formula	system	theory	remark	result
bare (110)-oriented copper surface	Co atom (in C6H5CoO; bonded to 6 C, and to 4 Cu of the surface) of the adsorbed product of the step CoCp(CO)2 → Co(C5H5)(CO)* + CO*, 0.93 nm⁻² coverage	r2SCAN+rVV10	the product may have lower forms	minimum Co–C bond length 1.76 Å; length of the longest cobalt–carbon bond 2.18 Å; shortest adsorbate–surface Co–Cu distance 2.54 Å; longest adsorbate–surface Co–Cu bond 2.70 Å; Δz above the uppermost heavy atom of the adsorbate-free surface 1.5 Å
bare m-HfO2(001) surface	Co atom (bonded to 7 C, and to 2 Hf of the surface) of intact adsorbed CoCp(CO)2, 0.95 nm⁻² coverage	r2SCAN+rVV10	the surface is metastable, as it has a lower form; a bond of the surface opens	minimum Co–C bond length 1.80 Å; length of the longest cobalt–carbon bond 2.12 Å; shortest adsorbate–surface Co–Hf distance 2.91 Å; longest adsorbate–surface Co–Hf bond 3.10 Å; Δz above the uppermost heavy atom of the adsorbate-free surface 1.1 Å
Mo(110), with half a layer of O in threefold hollows (2×1)	Co atom (in C12H10Co2O6; bonded to 6 C and Co) of reacted dicobalt hexacarbonyl tert-butylacetylene (rearranged), coverage 0.55 per nm²	r2SCAN+rVV10	other products may be lower	minimum Co–C bond length 1.76 Å; length of the longest cobalt–carbon bond 2.19 Å; bond length d(Co-Co) 2.55 Å; Δz above the uppermost heavy atom of the adsorbate-free surface 2.9 Å